* TaWNbC₃ (P3m1, #156): mBEEF D(E) averaged from about 0.2 eV below to about 0.2 eV above E_F 0.384 states/eV per atom